Computed values

Calculations on La2PbHfO6 (space group P4/mmm, #123) with DFT (PBEsol) (remark: doubtful) yield a density of states within about 0.2 eV of the Fermi level of 0.616 states/eV per atom.